According to r2SCAN, Y₂FeNi intermetallic (space group Amm2) has an Y 4d projected DOS at the Fermi level (states/eV per Y atom) of 0.56, a Fe 3d projected DOS at the Fermi level (states/eV per Fe atom) of 0.55 and a Ni 3d projected DOS at the Fermi level (states/eV per Ni atom) of 0.34.